Calculated properties

HSE06 predicts that MnAl in P4/mmm has a magnetic moment of 1.84 μB/atom.
HSE06 predicts that FeCoSn4 in I422 has a magnetic moment of 0.69 μB/atom.
PBEsol predicts that CeAu2Cd in Fm-3m (remark: doubtful) has a magnetic moment of 0.11 μB/atom.
HSE12s gives Li2MoBr6 in R-3 a magnetic moment of 0.22 μB/atom.